| crystal | symmetry | system | functional | remark | result |
|---|---|---|---|---|---|
| one extra Sr atom in organosilicate glass (SiCOH) with a 1:1 methyl:Si ratio | - | +2 charge state, average over supercells | r2SCAN meta-GGA | not checked against measurements; the glass is a bond-switching model; a saddle is unconfirmed | Em (10 Å, from lowest-energy site) 1.57 eV |
| SeEt2 adsorbed on hydroxylated α-Al2O3(0001), with 15.3 bridging OH per nm² | - | adsorbed without dissociation, 0.73/nm² | rev-vdW-DF2//r²SCAN+rVV10 | not checked against measurements | electronic adsorption energy ΔE_ads, exothermic negative -0.63 eV |
| bare (111) face of copper | - | tetrakis(dimethylamido)hafnium adsorbed on a full inhibitor layer of ethanethiol (bound by EtSH → C2H5S* + ½ H2; 6.1 per nm²), less one molecule per cell,, cell footprint 1.48 nm² | transition-state theory on rev-vdW-DF2//r²SCAN+rVV10 | not checked against measurements; with estimated vibrations | decadic logarithm of the molecular desorption rate constant in s⁻¹ at 150 °C 12.9 |
| monoclinic HfO2 | P21/c | S on O's site next to interstitial H, charge +1, at a 3-fold site of O, C1 symmetry, local vibrational mode: the highest of 2, mainly a stretch of O-H | HSE06 at r²SCAN's lattice | - | harmonic frequency 3615 cm^-1 |
| α-cristobalite SiO2(101) with 4.9 × 10¹⁴ F atoms per cm² | - | ligand transfer F* + Si(CH3)4 → CH3* + SiF(CH3)3, which hands CH3 to a top Si atom (originally bonded to 3 O and 1 F), simulation cell with a 1.63 nm² cross-section parallel to the surface | ωB97M-V//r²SCAN+rVV10 | not checked against measurements | pre-reaction adsorption energy, negative for a bound state -0.37 eV; net reaction energy including product desorption, relative to the separated reactants -0.30 eV; energy of reaction from the isolated reactants to the adsorbed products, without desorption -0.67 eV; desorption energy of the volatile product 0.38 eV |
| reaction Ru(C2H5)Cp(CO)2* + H* → RuCp(CO)2* + C2H6* on Ru(0001) precovered with 7.5 H per nm² | - | 1.59 nm² of surface per periodic cell | r²SCAN+rVV10//rev-vdW-DF2 | the same calculation in rev-vdW-DF2 missed its lab check on clean surfaces' barriers; the path may rise further; only an estimate, as no saddle converged | activation barrier with respect to the separately adsorbed reactants 1.22 eV |
| TiPdSi | Pnma | after r2SCAN structural relaxation, unit cell with b < a < c | DFT (PBEsol) | - | ballistic-limit conductance per cross-sectional area, current crossing the (001) plane 0.0754 ×10¹⁵ S/m²; ballistic-limit conductance per cross-sectional area, current crossing the (100) plane 0.0736 ×10¹⁵ S/m²; ballistic-limit conductance per cross-sectional area, current crossing the (010) plane 0.0808 ×10¹⁵ S/m²; ballistic-limit conductance per cross-sectional area, current crossing the (110) plane 0.0814 ×10¹⁵ S/m²; ballistic-limit conductance per cross-sectional area, current crossing the (101) plane 0.0721 ×10¹⁵ S/m²; ballistic-limit conductance per cross-sectional area, current crossing the (011) plane 0.0804 ×10¹⁵ S/m² |
| Si(100)(2×1)-Cl, one Cl atop each dimer atom | - | etch step (*Ge)2(*SiCl)SiCl + Cl(g) → (*Ge)2SiCl2 + *SiCl• (Cl• breaking the Si-Si dimer bond; Ge in place of two of the site's Si neighbours), simulation cell with a 1.18 nm² cross-section parallel to the surface | r²SCAN+rVV10 | a structure isn't fully relaxed; its electronic state is in doubt; other bonds change too; the etchant has already bound at the start; the path was followed in a higher electronic state; the saddle may be that of another motion | zero-point correction to the activation barrier (from an intermediate) -0.03 eV |